| Crystal | Theory | Remark | Result |
|---|---|---|---|
| amorphous Ge27Ag18Te30Se25 | r2SCAN+rVV10 | a learned potential made the glass; this method failed its lab check; its conductivities tend to be low | 100 K thermal conductivity by the Allen-Feldman (AF) method 0.158 W m-1 K-1; 150 K thermal conductivity by the Allen-Feldman (AF) method 0.166 W m-1 K-1; 200 K thermal conductivity by the Allen-Feldman (AF) method 0.169 W m-1 K-1; 250 K thermal conductivity by the Allen-Feldman (AF) method 0.170 W m-1 K-1; 400 K thermal conductivity by the Allen-Feldman (AF) method 0.172 W m-1 K-1; 500 K thermal conductivity by the Allen-Feldman (AF) method 0.172 W m-1 K-1 |
| amorphous Nb27Te73 oxide | r2SCAN+rVV10 | a learned potential made the glass; this method failed its lab check; its conductivities tend to be low | 600 K thermal conductivity by the Allen-Feldman (AF) method 0.670 W m-1 K-1 |
| non-crystalline aluminum calcium oxynitride (Ca/(Al+Ca) = 0.2, N/(N+O) = 0.41) | r2SCAN+rVV10 | a learned potential made the glass; this method failed its lab check; its conductivities tend to be low | 100 K thermal conductivity by the Allen-Feldman (AF) method 0.523 W m-1 K-1; 150 K thermal conductivity by the Allen-Feldman (AF) method 0.810 W m-1 K-1; 200 K thermal conductivity by the Allen-Feldman (AF) method 1.02 W m-1 K-1; 250 K thermal conductivity by the Allen-Feldman (AF) method 1.17 W m-1 K-1; 400 K thermal conductivity by the Allen-Feldman (AF) method 1.42 W m-1 K-1; 500 K thermal conductivity by the Allen-Feldman (AF) method 1.50 W m-1 K-1 |
| non-crystalline silicon lanthanum oxynitride (La/(Si+La) = 0.39, N/(N+O) = 0.17) | r2SCAN+rVV10 | a learned potential made the glass; this method failed its lab check; its conductivities tend to be low | 100 K thermal conductivity by the Allen-Feldman (AF) method 0.353 W m-1 K-1; 150 K thermal conductivity by the Allen-Feldman (AF) method 0.475 W m-1 K-1; 200 K thermal conductivity by the Allen-Feldman (AF) method 0.560 W m-1 K-1; 250 K thermal conductivity by the Allen-Feldman (AF) method 0.622 W m-1 K-1; 400 K thermal conductivity by the Allen-Feldman (AF) method 0.730 W m-1 K-1; 500 K thermal conductivity by the Allen-Feldman (AF) method 0.768 W m-1 K-1 |
| amorphous C79H21 at 2.713 g/cm³ | r2SCAN+rVV10 | a learned potential made the glass; the glass is under strong stress; this method failed its lab check; its conductivities tend to be low | 100 K thermal conductivity by the Allen-Feldman (AF) method 0.406 W m-1 K-1; 150 K thermal conductivity by the Allen-Feldman (AF) method 0.775 W m-1 K-1; 200 K thermal conductivity by the Allen-Feldman (AF) method 1.16 W m-1 K-1; 250 K thermal conductivity by the Allen-Feldman (AF) method 1.52 W m-1 K-1; 400 K thermal conductivity by the Allen-Feldman (AF) method 2.32 W m-1 K-1; 500 K thermal conductivity by the Allen-Feldman (AF) method 2.65 W m-1 K-1 |
| amorphous La59Ta31Zr5Te5 oxide | r2SCAN+rVV10 | a learned potential made the glass; this method failed its lab check; its conductivities tend to be low | 100 K thermal conductivity by the Allen-Feldman (AF) method 0.382 W m-1 K-1; 150 K thermal conductivity by the Allen-Feldman (AF) method 0.503 W m-1 K-1; 200 K thermal conductivity by the Allen-Feldman (AF) method 0.587 W m-1 K-1; 250 K thermal conductivity by the Allen-Feldman (AF) method 0.646 W m-1 K-1; 400 K thermal conductivity by the Allen-Feldman (AF) method 0.738 W m-1 K-1; 500 K thermal conductivity by the Allen-Feldman (AF) method 0.765 W m-1 K-1 |
| amorphous Sn52Ga31W17 oxide | r2SCAN+rVV10 | a learned potential made the glass; this method failed its lab check; its conductivities tend to be low | 100 K thermal conductivity by the Allen-Feldman (AF) method 0.401 W m-1 K-1; 150 K thermal conductivity by the Allen-Feldman (AF) method 0.536 W m-1 K-1; 200 K thermal conductivity by the Allen-Feldman (AF) method 0.630 W m-1 K-1; 250 K thermal conductivity by the Allen-Feldman (AF) method 0.696 W m-1 K-1; 400 K thermal conductivity by the Allen-Feldman (AF) method 0.803 W m-1 K-1; 500 K thermal conductivity by the Allen-Feldman (AF) method 0.837 W m-1 K-1 |
| amorphous Si55Zr25Ti20 oxide | r2SCAN+rVV10 | a learned potential made the glass; this method failed its lab check; its conductivities tend to be low | 100 K thermal conductivity by the Allen-Feldman (AF) method 0.418 W m-1 K-1; 150 K thermal conductivity by the Allen-Feldman (AF) method 0.574 W m-1 K-1; 200 K thermal conductivity by the Allen-Feldman (AF) method 0.683 W m-1 K-1; 250 K thermal conductivity by the Allen-Feldman (AF) method 0.763 W m-1 K-1; 400 K thermal conductivity by the Allen-Feldman (AF) method 0.905 W m-1 K-1; 500 K thermal conductivity by the Allen-Feldman (AF) method 0.956 W m-1 K-1 |
| amorphous Si95B5 oxide | r2SCAN+rVV10 | a learned potential made the glass; this method failed its lab check; its conductivities tend to be low | 600 K thermal conductivity by the Allen-Feldman (AF) method 1.16 W m-1 K-1 |
| non-crystalline Ga0.12Te0.14Se0.74 | r2SCAN+rVV10 | a learned potential made the glass; this method failed its lab check; its conductivities tend to be low | 600 K thermal conductivity by the Allen-Feldman (AF) method 0.147 W m-1 K-1 |
| amorphous C59H20Si11O10 at 2.711 g/cm³ | r2SCAN+rVV10 | a learned potential made the glass; the glass is under strong stress; this method failed its lab check; its conductivities tend to be low | 100 K thermal conductivity by the Allen-Feldman (AF) method 0.401 W m-1 K-1; 150 K thermal conductivity by the Allen-Feldman (AF) method 0.679 W m-1 K-1; 200 K thermal conductivity by the Allen-Feldman (AF) method 0.926 W m-1 K-1; 250 K thermal conductivity by the Allen-Feldman (AF) method 1.13 W m-1 K-1; 400 K thermal conductivity by the Allen-Feldman (AF) method 1.56 W m-1 K-1; 500 K thermal conductivity by the Allen-Feldman (AF) method 1.72 W m-1 K-1 |
| non-crystalline Al0.39Si0.31Hf0.21Zr0.09O1.8 | r2SCAN+rVV10 | a learned potential made the glass; this method failed its lab check; its conductivities tend to be low | 600 K thermal conductivity by the Allen-Feldman (AF) method 1.06 W m-1 K-1 |
| non-crystalline Zn0.7In0.3Ox | r2SCAN+rVV10 | a learned potential made the glass; this method failed its lab check; its conductivities tend to be low | 100 K thermal conductivity by the Allen-Feldman (AF) method 0.465 W m-1 K-1; 150 K thermal conductivity by the Allen-Feldman (AF) method 0.594 W m-1 K-1; 200 K thermal conductivity by the Allen-Feldman (AF) method 0.680 W m-1 K-1; 250 K thermal conductivity by the Allen-Feldman (AF) method 0.737 W m-1 K-1; 400 K thermal conductivity by the Allen-Feldman (AF) method 0.821 W m-1 K-1; 500 K thermal conductivity by the Allen-Feldman (AF) method 0.845 W m-1 K-1 |
| amorphous Ti48La35Hf17 oxide | r2SCAN+rVV10 | a learned potential made the glass; this method failed its lab check; its conductivities tend to be low | 100 K thermal conductivity by the Allen-Feldman (AF) method 0.393 W m-1 K-1; 150 K thermal conductivity by the Allen-Feldman (AF) method 0.551 W m-1 K-1; 200 K thermal conductivity by the Allen-Feldman (AF) method 0.669 W m-1 K-1; 250 K thermal conductivity by the Allen-Feldman (AF) method 0.756 W m-1 K-1; 400 K thermal conductivity by the Allen-Feldman (AF) method 0.896 W m-1 K-1; 500 K thermal conductivity by the Allen-Feldman (AF) method 0.939 W m-1 K-1 |
| non-crystalline In0.51Si0.27Ge0.22O1.75 | r2SCAN+rVV10 | a learned potential made the glass; this method failed its lab check; its conductivities tend to be low | 100 K thermal conductivity by the Allen-Feldman (AF) method 0.374 W m-1 K-1; 150 K thermal conductivity by the Allen-Feldman (AF) method 0.481 W m-1 K-1; 200 K thermal conductivity by the Allen-Feldman (AF) method 0.550 W m-1 K-1; 250 K thermal conductivity by the Allen-Feldman (AF) method 0.598 W m-1 K-1; 400 K thermal conductivity by the Allen-Feldman (AF) method 0.675 W m-1 K-1; 500 K thermal conductivity by the Allen-Feldman (AF) method 0.700 W m-1 K-1 |
| non-crystalline Al0.53B0.4Si0.07O1.53 | r2SCAN+rVV10 | a learned potential made the glass; this method failed its lab check; its conductivities tend to be low | 100 K thermal conductivity by the Allen-Feldman (AF) method 0.425 W m-1 K-1; 150 K thermal conductivity by the Allen-Feldman (AF) method 0.624 W m-1 K-1; 200 K thermal conductivity by the Allen-Feldman (AF) method 0.772 W m-1 K-1; 250 K thermal conductivity by the Allen-Feldman (AF) method 0.881 W m-1 K-1; 400 K thermal conductivity by the Allen-Feldman (AF) method 1.07 W m-1 K-1; 500 K thermal conductivity by the Allen-Feldman (AF) method 1.14 W m-1 K-1 |
| amorphous Si51Sr34Al15 oxide | r2SCAN+rVV10 | a learned potential made the glass; this method failed its lab check; its conductivities tend to be low | 100 K thermal conductivity by the Allen-Feldman (AF) method 0.375 W m-1 K-1; 150 K thermal conductivity by the Allen-Feldman (AF) method 0.490 W m-1 K-1; 200 K thermal conductivity by the Allen-Feldman (AF) method 0.568 W m-1 K-1; 250 K thermal conductivity by the Allen-Feldman (AF) method 0.624 W m-1 K-1; 400 K thermal conductivity by the Allen-Feldman (AF) method 0.724 W m-1 K-1; 500 K thermal conductivity by the Allen-Feldman (AF) method 0.760 W m-1 K-1 |
| non-crystalline Zn0.58Ga0.24Si0.18O1.3 | r2SCAN+rVV10 | a learned potential made the glass; this method failed its lab check; its conductivities tend to be low | 100 K thermal conductivity by the Allen-Feldman (AF) method 0.430 W m-1 K-1; 150 K thermal conductivity by the Allen-Feldman (AF) method 0.542 W m-1 K-1; 200 K thermal conductivity by the Allen-Feldman (AF) method 0.613 W m-1 K-1; 250 K thermal conductivity by the Allen-Feldman (AF) method 0.661 W m-1 K-1; 400 K thermal conductivity by the Allen-Feldman (AF) method 0.735 W m-1 K-1; 500 K thermal conductivity by the Allen-Feldman (AF) method 0.759 W m-1 K-1 |
| amorphous Si71Al29 oxynitride with 71% N | r2SCAN+rVV10 | a learned potential made the glass; this method failed its lab check; its conductivities tend to be low | 600 K thermal conductivity by the Allen-Feldman (AF) method 1.69 W m-1 K-1 |
| non-crystalline Ge0.24As0.1Te0.42Se0.24 | r2SCAN+rVV10 | a learned potential made the glass; this method failed its lab check; its conductivities tend to be low | 600 K thermal conductivity by the Allen-Feldman (AF) method 0.129 W m-1 K-1 |
| non-crystalline silicon hafnium lanthanum oxynitride (Hf/(Si+Hf+La) = 0.34, La/(Si+Hf+La) = 0.31, N/(N+O) = 0.29) | r2SCAN+rVV10 | a learned potential made the glass; this method failed its lab check; its conductivities tend to be low | 100 K thermal conductivity by the Allen-Feldman (AF) method 0.349 W m-1 K-1; 150 K thermal conductivity by the Allen-Feldman (AF) method 0.461 W m-1 K-1; 200 K thermal conductivity by the Allen-Feldman (AF) method 0.545 W m-1 K-1; 250 K thermal conductivity by the Allen-Feldman (AF) method 0.606 W m-1 K-1; 400 K thermal conductivity by the Allen-Feldman (AF) method 0.710 W m-1 K-1; 500 K thermal conductivity by the Allen-Feldman (AF) method 0.744 W m-1 K-1 |
| non-crystalline Ti0.5Hf0.3La0.2O1.9 | r2SCAN+rVV10 | a learned potential made the glass; this method failed its lab check; its conductivities tend to be low | 100 K thermal conductivity by the Allen-Feldman (AF) method 0.399 W m-1 K-1; 150 K thermal conductivity by the Allen-Feldman (AF) method 0.573 W m-1 K-1; 200 K thermal conductivity by the Allen-Feldman (AF) method 0.704 W m-1 K-1; 250 K thermal conductivity by the Allen-Feldman (AF) method 0.800 W m-1 K-1; 400 K thermal conductivity by the Allen-Feldman (AF) method 0.955 W m-1 K-1; 500 K thermal conductivity by the Allen-Feldman (AF) method 1.00 W m-1 K-1 |
| non-crystalline La0.53Al0.41Zr0.06O1.53 | r2SCAN+rVV10 | a learned potential made the glass; this method failed its lab check; its conductivities tend to be low | 600 K thermal conductivity by the Allen-Feldman (AF) method 0.876 W m-1 K-1 |
| non-crystalline Al0.71Si0.16Ba0.08Sr0.05O1.51 | r2SCAN+rVV10 | a learned potential made the glass; this method failed its lab check; its conductivities tend to be low | 100 K thermal conductivity by the Allen-Feldman (AF) method 0.440 W m-1 K-1; 150 K thermal conductivity by the Allen-Feldman (AF) method 0.658 W m-1 K-1; 200 K thermal conductivity by the Allen-Feldman (AF) method 0.817 W m-1 K-1; 250 K thermal conductivity by the Allen-Feldman (AF) method 0.934 W m-1 K-1; 400 K thermal conductivity by the Allen-Feldman (AF) method 1.13 W m-1 K-1; 500 K thermal conductivity by the Allen-Feldman (AF) method 1.19 W m-1 K-1 |